First-principles data

CuGa$_3$Ni (space group P3m1, trigonal)
functional: RPBE
remark: relaxed again to a volume 8% larger than its try's
CO adsorption energy (RPBE): -0.89 eV

InRh$_{12}$Sb$_{10}$Se$_{13}$ (10$\bar{1}$1) (space group P3, trigonal)
functional: RPBE
CO adsorption energy (RPBE): -1.49 eV

C$_7$Cs$_4$Hf$_{10}$O$_{14}$Zr$_4$ (0001) (space group R3, rhombohedral), slab: large
functional: RPBE
CO adsorption energy (RPBE): -0.23 eV

KHf2ZrC2O2 (space group R-3m), (0001) surface, slab: large
functional: RPBE
CO adsorption energy (RPBE): -0.25 eV

Ga$_2$MgPt (112) (space group Cmcm, orthorhombic), slab: large
functional: RPBE
CO adsorption energy (RPBE): -1.02 eV

BiSnTe$_3$ (0001) (space group R3m, rhombohedral)
functional: RPBE
CO adsorption energy (RPBE): -0.01 eV
COOH adsorption energy (RPBE): 0.52 eV
difference in adsorption energies ΔΔE_ads(CO − COOH) at the RPBE level: -0.53 eV

Ga$_2$Rh$_3$Ti (001) (space group Cmme, orthorhombic)
functional: RPBE
CO adsorption energy (RPBE): -0.70 eV

MnP-type PtSi (010), slab: large
functional: RPBE
CO adsorption energy (RPBE): -0.61 eV

Ru3Ir (space group P63/mmc), (0001) surface, slab: large
functional: RPBE
CO adsorption energy (RPBE): -1.80 eV

S$_3$SnTa (001) (space group P$\bar{1}$, triclinic)
functional: RPBE
CO adsorption energy (RPBE): -0.01 eV
COOH adsorption energy (RPBE): 0.27 eV
difference in adsorption energies ΔΔE_ads(CO − COOH) at the RPBE level: -0.28 eV

Ge$_2$Pd$_3$Sn (001) (space group Pnma, orthorhombic), slab: large
functional: RPBE
CO adsorption energy (RPBE): -0.68 eV

CrGeW (001) (space group I4/mmm, tetragonal), slab: large
functional: RPBE
CO adsorption energy (RPBE): -0.01 eV

CrSiW (001) (space group I4/mmm, tetragonal), slab: large
functional: RPBE
CO adsorption energy (RPBE): -0.55 eV

Nb4N5 (space group I4/m), (001) surface, slab: large
functional: RPBE
CO adsorption energy (RPBE): -0.67 eV

In$_5$MgPt$_3$Te (space group Fmm2, orthorhombic)
functional: RPBE
remark: relaxed again to a volume 8% larger than its try's
CO adsorption energy (RPBE): -1.14 eV

NiTa2O6 (space group P42/mnm), (110) surface, slab: large
functional: RPBE
CO adsorption energy (RPBE): -0.50 eV

Bi$_6$CdPb$_2$Te$_{24}$Y$_7$ (0001) (space group R3m, rhombohedral)
functional: RPBE
CO adsorption energy (RPBE): -0.02 eV

Ag3F2 (space group P63/mmc), (10-10) surface
functional: RPBE
remark: relaxed again to an a axis 7% longer than its try's
CO adsorption energy (RPBE): -0.53 eV

Ba2PdGaSi2 (space group Pmm2)
functional: RPBE
CO adsorption energy (RPBE): -1.09 eV

Al$_2$IrOsZn (001) (space group I4mm, tetragonal)
functional: RPBE
CO adsorption energy (RPBE): -0.60 eV

Cu2Te3 (space group C2/m), (001) surface
functional: RPBE
CO adsorption energy (RPBE): -0.01 eV
COOH adsorption energy (RPBE): 0.26 eV
difference in adsorption energies ΔΔE_ads(CO − COOH) at the RPBE level: -0.27 eV

Sc2Hf5NbN8 (space group P-3m1), (10-10) surface
functional: RPBE
CO adsorption energy (RPBE): -1.42 eV

AlGaMo (space group Cmcm, orthorhombic)
functional: RPBE
CO adsorption energy (RPBE): -1.74 eV

NaRhSn (100) (space group P4/nmm, tetragonal)
functional: RPBE
CO adsorption energy (RPBE): -1.89 eV

CuLa$_2$Pd$_5$S$_8$ (001) (space group Pmmm, orthorhombic)
functional: RPBE
remark: relaxed again to a volume 8% larger than its try's
CO adsorption energy (RPBE): -1.05 eV

AuCa$_2$Ni (111) (space group Amm2, orthorhombic)
functional: RPBE
CO adsorption energy (RPBE): -1.73 eV

Pt4GaAlGe2 (space group Pm), slab: large
functional: RPBE
CO adsorption energy (RPBE): -0.68 eV

N$_4$TaTi$_3$ (100) (space group Pm$\bar{3}$m, cubic)
functional: RPBE
CO adsorption energy (RPBE): -0.95 eV

CeMo$_6$S$_2$Se$_6$ (11$\bar{2}$0) (space group R$\bar{3}$, rhombohedral)
functional: RPBE
remark: relaxed again to a volume 9% larger than its try's
CO adsorption energy (RPBE): -1.04 eV

C$_2$Ga$_2$TaTi$_2$ (0001) (space group P$\bar{3}$m1, trigonal), slab: large
functional: RPBE
CO adsorption energy (RPBE): -0.11 eV

BCrGa (010) (space group Cmcm, orthorhombic), slab: large
functional: RPBE
CO adsorption energy (RPBE): -0.33 eV

Pt$_5$ScSi (001) (space group P4/mmm, tetragonal)
functional: RPBE
CO adsorption energy (RPBE): -1.05 eV